DFT results

bismuth chloride (BiCl3) in P63/m, No. 176; DD-r2SCANH with spin-orbit coupling; calculated band gap: 3.70 eV
CsCuMgTe2 in I-4m2; hybrid DFT (HSE06); calculated least direct gap: 2.87 eV